NiCoGeSi (P21), (001) surface, thickness t = 13.6 Å by r²SCAN+rVV10 (remark: doubtful: it includes the strain energy of another functional's geometry) → surface formation energy 1.36 J/m²
InGaNAs (R3m), (11-20) surface, 3.8 Å film by DFT (LDA) → surface formation energy 0.68 J/m²
HfSiO4 (Cmmm), (010) surface, 6.5 Å film by PET-OMat-S+D3(BJ) (machine-learned potential) → surface formation energy 1.29 J/m²
CaCl2 (Fm-3m), (110) surface, thickness t = 11.7 Å by DFT-PBEsol → surface formation energy 0.29 J/m²